We ran r2SCAN on SrMgAsCl (space group R3m, #160) and found that its calculated direct gap E_g,dir is 2.077 eV. When Cs₂Ge₂O₃ (space group R-3m, #166) (on the lattice of Cs2Sn2O3) is calculated with r2SCAN, the calculated direct gap E_g,dir is 0.788 eV. We ran HSE06 on InGaAlSb₃ (space group Pmm2, #25) and found that its calculated direct gap E_g,dir is 0.898 eV. We ran optB86b-vdW on RbKAuAs (space group P2₁/m, #11) (on the lattice of RbKAgAs) and found that its calculated direct gap E_g,dir is 1.050 eV. When GeTeH₂ (space group Cm, #8) is calculated with rev-vdW-DF2, the calculated direct gap E_g,dir is 2.071 eV. We ran HSE06 on LaAlTa₂O₈ (space group Imm2, #44) and found that its calculated direct gap E_g,dir is 4.734 eV. We ran PBE0-1/3 on Al7P2As3Sb2 (space group R3m) (+3% biaxial strain in the (10-10) plane) and found that its calculated direct gap E_g,dir is 1.993 eV. When AuAlTe2 (space group I-42d) is calculated with HSE06, the calculated direct gap E_g,dir is 1.123 eV. When Lu₄Al₃N₇ (space group R3m, #160) is calculated with r2SCAN, the calculated direct gap E_g,dir is 1.340 eV. When LaSO (space group Cmce, #64) is calculated with HSE06, the calculated direct gap E_g,dir is 3.073 eV. We ran r2SCAN0 on CsAuTe (space group Cmcm, #63) and found that its calculated direct gap E_g,dir is 3.502 eV. When LiSr2CuO4 (space group P4/mmm) is calculated with B3PW91, the calculated direct gap E_g,dir is 2.697 eV. We ran GW (G0W0 from HSE06) on Cu₃AgCl₄ (space group I-42m, #121) (+0.8% biaxial strain in the (001) plane) and found that its calculated direct gap E_g,dir is 2.456 eV. When BaNiO₃ (space group P6₃mc, #186) (+3% uniaxial strain along [11-20], other dimensions held) is calculated with PBEsol, the calculated direct gap E_g,dir is 1.225 eV. When LiCa2PO (space group P4/mmm) is calculated with TASK, the calculated direct gap E_g,dir is 1.475 eV. When Zn4InGaO7 (space group P63/mmc) (-1.2% biaxial strain in the (11-20) plane) is calculated with PBE0, the calculated direct gap E_g,dir is 3.519 eV.